Simulation summary

ZrVO4F in C2/m, #12, holes; HSE06+SOC (remark: The holes are so heavy that they may hop rather than move in bands, which the calculation assumes); absolute Seebeck coefficient S(T = 600 K) at doping level N = 1e+18 cm⁻³ 801 μV K⁻¹; absolute Seebeck coefficient S(T = 600 K) at doping level N = 1e+19 cm⁻³ 603 μV K⁻¹; absolute Seebeck coefficient S(T = 600 K) at doping level N = 1e+20 cm⁻³ 404 μV K⁻¹; absolute Seebeck coefficient S(T = 600 K) at doping level N = 1e+21 cm⁻³ 201 μV K⁻¹
Na2PdSe2 in Cmc21, #36, holes; HSE06+SOC; absolute Seebeck coefficient S(T = 600 K) at doping level N = 1e+18 cm⁻³ 666 μV K⁻¹; absolute Seebeck coefficient S(T = 600 K) at doping level N = 1e+19 cm⁻³ 468 μV K⁻¹; absolute Seebeck coefficient S(T = 600 K) at doping level N = 1e+20 cm⁻³ 275 μV K⁻¹; absolute Seebeck coefficient S(T = 600 K) at doping level N = 1e+21 cm⁻³ 109 μV K⁻¹
BaLaCuTeSe2 in Cmcm, electrons; HSE06+SOC; absolute Seebeck coefficient S(T = 600 K) at doping level N = 1e+18 cm⁻³ -519 μV K⁻¹; absolute Seebeck coefficient S(T = 600 K) at doping level N = 1e+19 cm⁻³ -322 μV K⁻¹; absolute Seebeck coefficient S(T = 600 K) at doping level N = 1e+20 cm⁻³ -143 μV K⁻¹
Ba2LaSnS5 in Cmc21, #36, holes; r2SCAN+SOC (remark: The undoped crystal's own electrons and holes change the coefficient by 10 μV/K or more up to 10²¹ per cm³ at 300 K, up to 10²¹ at 600 K and up to 10²¹ at 900 K, and the second set's often at heavier doping and lower temperature too. Those values, of which some even have their sign reversed, hang on the overlap, and on giving electrons and holes the same relaxation time. r2SCAN can close a real gap. HSE06 gives these bands no gap); absolute Seebeck coefficient S(T = 600 K) at doping level N = 1e+18 cm⁻³ 4 μV K⁻¹; absolute Seebeck coefficient S(T = 600 K) at doping level N = 1e+19 cm⁻³ 4 μV K⁻¹; absolute Seebeck coefficient S(T = 600 K) at doping level N = 1e+20 cm⁻³ 3 μV K⁻¹; absolute Seebeck coefficient S(T = 600 K) at doping level N = 1e+21 cm⁻³ -4 μV K⁻¹
MgZnPtO4 in Imma, electrons; HSE06+SOC; absolute Seebeck coefficient S(T = 600 K) at doping level N = 1e+18 cm⁻³ -524 μV K⁻¹; absolute Seebeck coefficient S(T = 600 K) at doping level N = 1e+19 cm⁻³ -331 μV K⁻¹; absolute Seebeck coefficient S(T = 600 K) at doping level N = 1e+20 cm⁻³ -179 μV K⁻¹; absolute Seebeck coefficient S(T = 600 K) at doping level N = 1e+21 cm⁻³ -101 μV K⁻¹
Sr2MgTeO6 in C2/m, electrons; HSE06+SOC; absolute Seebeck coefficient S(T = 600 K) at doping level N = 1e+18 cm⁻³ -474 μV K⁻¹; absolute Seebeck coefficient S(T = 600 K) at doping level N = 1e+19 cm⁻³ -279 μV K⁻¹; absolute Seebeck coefficient S(T = 600 K) at doping level N = 1e+20 cm⁻³ -111 μV K⁻¹
SnP2S6 in R3, #146, electrons; HSE06+SOC; absolute Seebeck coefficient S(T = 600 K) at doping level N = 1e+18 cm⁻³ -568 μV K⁻¹; absolute Seebeck coefficient S(T = 600 K) at doping level N = 1e+19 cm⁻³ -375 μV K⁻¹; absolute Seebeck coefficient S(T = 600 K) at doping level N = 1e+20 cm⁻³ -217 μV K⁻¹; absolute Seebeck coefficient S(T = 600 K) at doping level N = 1e+21 cm⁻³ -107 μV K⁻¹
MgCd2S3 in Imm2, holes; r2SCAN+SOC; absolute Seebeck coefficient S(T = 600 K) at doping level N = 1e+18 cm⁻³ 706 μV K⁻¹; absolute Seebeck coefficient S(T = 600 K) at doping level N = 1e+19 cm⁻³ 508 μV K⁻¹; absolute Seebeck coefficient S(T = 600 K) at doping level N = 1e+20 cm⁻³ 316 μV K⁻¹; absolute Seebeck coefficient S(T = 600 K) at doping level N = 1e+21 cm⁻³ 147 μV K⁻¹
In2Te3 in I41md, #109, electrons; HSE06+SOC; absolute Seebeck coefficient S(T = 600 K) at doping level N = 1e+18 cm⁻³ -605 μV K⁻¹; absolute Seebeck coefficient S(T = 600 K) at doping level N = 1e+19 cm⁻³ -407 μV K⁻¹; absolute Seebeck coefficient S(T = 600 K) at doping level N = 1e+20 cm⁻³ -219 μV K⁻¹; absolute Seebeck coefficient S(T = 600 K) at doping level N = 1e+21 cm⁻³ -69 μV K⁻¹
Er2Mo2C3 in C2/m, #12, electrons; r2SCAN+SOC (remark: The undoped crystal's own electrons and holes change the coefficient by 10 μV/K or more up to 10²⁰ per cm³ at 300 K, up to 10²¹ at 600 K and up to 10²¹ at 900 K, and the second set's often at heavier doping and lower temperature too. Those values hang on the overlap, and on giving electrons and holes the same relaxation time. r2SCAN can close a real gap); absolute Seebeck coefficient S(T = 600 K) at doping level N = 1e+18 cm⁻³ -15 μV K⁻¹; absolute Seebeck coefficient S(T = 600 K) at doping level N = 1e+19 cm⁻³ -15 μV K⁻¹; absolute Seebeck coefficient S(T = 600 K) at doping level N = 1e+20 cm⁻³ -15 μV K⁻¹; absolute Seebeck coefficient S(T = 600 K) at doping level N = 1e+21 cm⁻³ -18 μV K⁻¹
Tm2NiAs2 in P63/mmc, #194, electrons; r2SCAN+SOC (remark: The undoped crystal's own electrons and holes change the coefficient by 10 μV/K or more up to 10²¹ per cm³ at 300 K, up to 10²¹ at 600 K and up to 10²¹ at 900 K, and the second set's often at heavier doping and lower temperature too. Those values hang on the overlap, and on giving electrons and holes the same relaxation time. r2SCAN can close a real gap. In the DFT code and without spin-orbit coupling, HSE06 gives these bands no gap); absolute Seebeck coefficient S(T = 600 K) at doping level N = 1e+18 cm⁻³ -19 μV K⁻¹; absolute Seebeck coefficient S(T = 600 K) at doping level N = 1e+19 cm⁻³ -19 μV K⁻¹; absolute Seebeck coefficient S(T = 600 K) at doping level N = 1e+20 cm⁻³ -21 μV K⁻¹; absolute Seebeck coefficient S(T = 600 K) at doping level N = 1e+21 cm⁻³ -29 μV K⁻¹
SrGaF5 in C2/c, electrons; HSE06+SOC; absolute Seebeck coefficient S(T = 600 K) at doping level N = 1e+18 cm⁻³ -509 μV K⁻¹; absolute Seebeck coefficient S(T = 600 K) at doping level N = 1e+19 cm⁻³ -313 μV K⁻¹; absolute Seebeck coefficient S(T = 600 K) at doping level N = 1e+20 cm⁻³ -135 μV K⁻¹
SrTa2V2O11 in Cm, #8, holes; HSE06+SOC; absolute Seebeck coefficient S(T = 600 K) at doping level N = 1e+18 cm⁻³ 757 μV K⁻¹; absolute Seebeck coefficient S(T = 600 K) at doping level N = 1e+19 cm⁻³ 559 μV K⁻¹; absolute Seebeck coefficient S(T = 600 K) at doping level N = 1e+20 cm⁻³ 362 μV K⁻¹; absolute Seebeck coefficient S(T = 600 K) at doping level N = 1e+21 cm⁻³ 180 μV K⁻¹
Li4Pt3Si in R32, #155, electrons; HSE06+SOC; absolute Seebeck coefficient S(T = 600 K) at doping level N = 1e+18 cm⁻³ 3 μV K⁻¹; absolute Seebeck coefficient S(T = 600 K) at doping level N = 1e+19 cm⁻³ 3 μV K⁻¹; absolute Seebeck coefficient S(T = 600 K) at doping level N = 1e+20 cm⁻³ 3 μV K⁻¹; absolute Seebeck coefficient S(T = 600 K) at doping level N = 1e+21 cm⁻³ 3 μV K⁻¹
Sr4Bi2S in Cmce, #64, holes; r2SCAN+SOC (remark: The undoped crystal's own electrons and holes change the coefficient by 10 μV/K or more up to 10¹⁸ per cm³ at 900 K, and the second set's often at heavier doping and lower temperature too. Those values hang on the gap, and on giving electrons and holes the same relaxation time. r2SCAN usually makes a gap too narrow. HSE06 gives these bands a gap of 0.62 eV); absolute Seebeck coefficient S(T = 600 K) at doping level N = 1e+18 cm⁻³ 504 μV K⁻¹; absolute Seebeck coefficient S(T = 600 K) at doping level N = 1e+19 cm⁻³ 316 μV K⁻¹; absolute Seebeck coefficient S(T = 600 K) at doping level N = 1e+20 cm⁻³ 163 μV K⁻¹; absolute Seebeck coefficient S(T = 600 K) at doping level N = 1e+21 cm⁻³ 57 μV K⁻¹
LiYbAlF6 in P-31c, #163, electrons; r2SCAN+SOC (remark: The undoped crystal's own electrons and holes change the coefficient by 10 μV/K or more up to 10²⁰ per cm³ at 300 K, up to 10²⁰ at 600 K and up to 10²⁰ at 900 K, and the second set's often at heavier doping and lower temperature too. Those values hang on the overlap, and on giving electrons and holes the same relaxation time. r2SCAN can close a real gap. HSE06 gives these bands a gap of 2.28 eV); absolute Seebeck coefficient S(T = 600 K) at doping level N = 1e+18 cm⁻³ -51 μV K⁻¹; absolute Seebeck coefficient S(T = 600 K) at doping level N = 1e+19 cm⁻³ -51 μV K⁻¹; absolute Seebeck coefficient S(T = 600 K) at doping level N = 1e+20 cm⁻³ -50 μV K⁻¹; absolute Seebeck coefficient S(T = 600 K) at doping level N = 1e+21 cm⁻³ -35 μV K⁻¹
Mg2Cd2Te3Se in C2, #5, holes; HSE06+SOC; absolute Seebeck coefficient S(T = 600 K) at doping level N = 1e+18 cm⁻³ 609 μV K⁻¹; absolute Seebeck coefficient S(T = 600 K) at doping level N = 1e+19 cm⁻³ 413 μV K⁻¹; absolute Seebeck coefficient S(T = 600 K) at doping level N = 1e+20 cm⁻³ 228 μV K⁻¹; absolute Seebeck coefficient S(T = 600 K) at doping level N = 1e+21 cm⁻³ 86 μV K⁻¹
BaCa2O3 in P-3m1, #164, holes; HSE06+SOC; absolute Seebeck coefficient S(T = 600 K) at doping level N = 1e+18 cm⁻³ 764 μV K⁻¹; absolute Seebeck coefficient S(T = 600 K) at doping level N = 1e+19 cm⁻³ 566 μV K⁻¹; absolute Seebeck coefficient S(T = 600 K) at doping level N = 1e+20 cm⁻³ 373 μV K⁻¹; absolute Seebeck coefficient S(T = 600 K) at doping level N = 1e+21 cm⁻³ 206 μV K⁻¹
MgBeTe2 in Pmn21, #31, holes; HSE06+SOC; absolute Seebeck coefficient S(T = 600 K) at doping level N = 1e+18 cm⁻³ 538 μV K⁻¹; absolute Seebeck coefficient S(T = 600 K) at doping level N = 1e+19 cm⁻³ 344 μV K⁻¹; absolute Seebeck coefficient S(T = 600 K) at doping level N = 1e+20 cm⁻³ 177 μV K⁻¹; absolute Seebeck coefficient S(T = 600 K) at doping level N = 1e+21 cm⁻³ 64 μV K⁻¹
beta-quartz-type AlPO4, electrons; r2SCAN+SOC; absolute Seebeck coefficient S(T = 600 K) at doping level N = 1e+18 cm⁻³ -503 μV K⁻¹; absolute Seebeck coefficient S(T = 600 K) at doping level N = 1e+19 cm⁻³ -307 μV K⁻¹; absolute Seebeck coefficient S(T = 600 K) at doping level N = 1e+20 cm⁻³ -134 μV K⁻¹
YScF6 in Fm-3m, #225, holes; r2SCAN+SOC; absolute Seebeck coefficient S(T = 600 K) at doping level N = 1e+18 cm⁻³ 880 μV K⁻¹; absolute Seebeck coefficient S(T = 600 K) at doping level N = 1e+19 cm⁻³ 682 μV K⁻¹; absolute Seebeck coefficient S(T = 600 K) at doping level N = 1e+20 cm⁻³ 484 μV K⁻¹; absolute Seebeck coefficient S(T = 600 K) at doping level N = 1e+21 cm⁻³ 285 μV K⁻¹
6H-ZnS in P63mc, #186, holes; r2SCAN+SOC; absolute Seebeck coefficient S(T = 600 K) at doping level N = 1e+18 cm⁻³ 664 μV K⁻¹; absolute Seebeck coefficient S(T = 600 K) at doping level N = 1e+19 cm⁻³ 466 μV K⁻¹; absolute Seebeck coefficient S(T = 600 K) at doping level N = 1e+20 cm⁻³ 274 μV K⁻¹
Sr3ZnO4 in Cmmm, #65, electrons; HSE06+SOC; absolute Seebeck coefficient S(T = 600 K) at doping level N = 1e+18 cm⁻³ -444 μV K⁻¹; absolute Seebeck coefficient S(T = 600 K) at doping level N = 1e+19 cm⁻³ -251 μV K⁻¹; absolute Seebeck coefficient S(T = 600 K) at doping level N = 1e+20 cm⁻³ -92 μV K⁻¹
Cu6TaVS8 in P-4m2, #115, holes; r2SCAN+SOC (remark: The undoped crystal's own electrons and holes change the coefficient by 10 μV/K or more up to 10¹⁸ per cm³ at 900 K, and the second set's often at heavier doping and lower temperature too. Those values hang on the gap, and on giving electrons and holes the same relaxation time. r2SCAN usually makes a gap too narrow. HSE06 gives these bands a gap of 2.14 eV); absolute Seebeck coefficient S(T = 600 K) at doping level N = 1e+18 cm⁻³ 691 μV K⁻¹; absolute Seebeck coefficient S(T = 600 K) at doping level N = 1e+19 cm⁻³ 493 μV K⁻¹; absolute Seebeck coefficient S(T = 600 K) at doping level N = 1e+20 cm⁻³ 300 μV K⁻¹; absolute Seebeck coefficient S(T = 600 K) at doping level N = 1e+21 cm⁻³ 124 μV K⁻¹